SrTlAs (space group Pnma, #62) by r2SCAN+rVV10 => static k value 22.4
Li2ZrBr6 (space group P-31m, #162) by r2SCAN+rVV10 => static k value 8.4
alpha-AgAlO2 by hybrid DFT (HSE06) => static k value 9.7
AgYTe2 (space group P-421m, #113) by DFT (r2SCAN) => static k value 17.7
NaCl3 (space group R-3m) by DFT (r2SCAN) => static k value 15.6
orthorhombic Ba2SiO4 (space group Pnma) by DFT (r2SCAN) => static k value 16.0
LiLuF4 (space group I41/a) by DFT (r2SCAN) => static k value 7.6
LiNbWO6 (space group R3) by DFT (r2SCAN) => static k value 39.8